DFT results

Crystal; Symmetry; Functional; Remark; Calculated band gap [eV]; experiment
HgVO3; P-1; hybrid DFT (HSE06); -; 2.74; -
Ti2ZrS6; No. 162; hybrid DFT (HSE06); -; 0.94; -
Nb3SBr7; No. 156; DD-r²SCANH with spin-orbit coupling; -; 1.93; -
GaBeNi2Ge; No. 156; DFT (r2SCAN); -; 0.00; -
CeSrN2; No. 129; hybrid DFT (HSE06); -; 1.22; -
BiCaO2I; No. 11; G0W0 with spin-orbit coupling; -; 4.23; -
BeLiSb; No. 216; hybrid DFT (HSE06); -; 1.53; -
BeLi2OF2; No. 160; PBE0; -; 10.15; -
SnO; Pca21; QSGW; -; 3.43; SnO (P4/nmm): band gap = 0.7 eV (indirect, optical absorption)
Zr6Sb2As; P-62m; DFT (r2SCAN); -; 0.00; -
PtHf3N; No. 129; DFT (r2SCAN); -; 0.00; -
Mn2CsSb2; No. 59; DFT (r2SCAN); -; 0.00; -
NiBaS2; No. 129; r²SCAN+rVV10; -; 0.00; -
ZrLaN2Cl; No. 156; r²SCANh; -; 2.62; -
MnV2O5; Cmcm; DFT (PBE); -; 0.83; -
CrNi6Si; P4/mmm; DFT (r2SCAN); -; 0.00; -
MgAgAs-type PdHoSb; -; DFT (r2SCAN); 4f levels left out; 0.28; -
VCu2KSe4; No. 40; DFT (r2SCAN); -; 1.00; -
Au3AgI4; No. 12; r²SCAN+rVV10; -; 1.58; -
RbLiZnSe2; I-4m2; HSEsol; -; 2.91; -
ordered Rb0.5K0.5I; No. 166; r²SCAN+rVV10; -; 4.49; -
ThAc2Te4; No. 122; hybrid DFT (HSE06); -; 0.00; -
potassium arsenite (KAsO2); No. 57; DD-r²SCANH with spin-orbit coupling; -; 6.71; -
BiCsF4; No. 164; hybrid DFT (HSE06); -; 6.11; -